Crystal & System & Method & Remark & log10 of the relative uptake rate on W(110) versus HfO2 at 150 °C & log10 of the relative uptake rate on W(110) versus HfO2 at 250 °C & log10 of the relative uptake rate on W(110) versus HfO2 at 350 °C \\
\hline
clean W(110) vs. amorphous HfO2 with 6.7 OH/nm² & initial uptake of ZrCl4 with no inhibitor, precursor supplied at 10 Pa & transition-state theory on optB88-vdW//r2SCAN+rVV10 (no better than guessing on published processes) & r2SCAN+rVV10 missed its lab check on sticking probabilities; first steps on ideal surfaces, not a film's selectivity; one patch of a glass that a learned potential made; this approach missed its lab check on selectivity; uptake on HfO2 may be too high; uptake on W(110) may be too high & 0.0 & 0.0 & 0.0 \\